At the r2SCAN+rVV10 with HSE06 band edges level, S at the Se position (S_Se) in orthorhombic antimony selenide (Pnma) (4c Wyckoff site, 3 Sb neighbors at an average of 2.76 Å, chemical potentials referenced to the elemental phases (Δμ_i = 0)) (remark: not checked against measurements) shows a formation energy with Fermi level in mid gap of -0.01 eV and a most stable charge with Fermi level in mid gap of 0.00 e. At the hybrid DFT (HSE06) level, Co at the Ti position (Co_Ti) in rutile titanium dioxide (charge -1, spin 2, about D2h symmetry, nucleus: O with 2 Ti at 1.93 to 1.94 Å and 1 Co at 1.97 Å, 1.97 Å from the atom with the most spin, mean of 2 alike) (remark: the ground state is unsure) shows an isotropic ¹⁷O hyperfine coupling a of -16.6 MHz, an axial ¹⁷O hyperfine coupling b (A∥ = a + 2b) of -2.69 MHz, a quadrupole coupling eQVzz/h of ¹⁷O of -2.66 MHz, a field-gradient asymmetry η of 0.62, a net spin on the atom (in its Voronoi cell) of 0.122 electrons and a net s spin on the atom (in its PAW sphere) of 0.008 electrons. At the transition-state theory with Eckart tunneling on r2SCAN-D4//ωB97X-D3(BJ) level, the gas-phase protolysis MnCp2 + HCl → MnCpCl + CpH (remark: the same calculation in ωB97M-V missed its lab check on rates; a ground state's spin is unsure; a lower saddle may exist) shows a log10 of the rate constant in cm³ molecule⁻¹ s⁻¹ (100 °C, high-pressure limit) of -12.4, a log10 of the rate constant in cm³ molecule⁻¹ s⁻¹ (200 °C, high-pressure limit) of -12.5, a log10 of the rate constant in cm³ molecule⁻¹ s⁻¹ (300 °C, high-pressure limit) of -12.6 and a log10 of the rate constant in cm³ molecule⁻¹ s⁻¹ (400 °C, high-pressure limit) of -12.6. According to DFT (r2SCAN), an O atom (bonded to 3 In; 3.61 Å from the defect) at an O vacancy with one H 2.5 Å away (charge -1; as H on metal; the missing O was bonded to 3 In; the metals nearest to the vacant site are In at 1.7 Å, In at 2.0 Å, In at 2.5 Å, In at 3.3 Å and In at 4.0 Å) in amorphous In₂O₃ (a-In₂O₃) (remark: not checked against measurements; a learned potential made the glass; it may ionize in a larger cell; metals trap two of the electrons, and in HSE06 such forms are almost never as stable as charge +1; without the cell's charged background, about 0.2 eV higher per unit of positive charge; with the core hole its sign may differ) has an initial-state O 1s binding-energy shift (relative to its element's mean in the defect-free film) of -0.24 eV and an initial-state O 1s binding-energy shift (relative to the same atom without the defect) of -0.19 eV.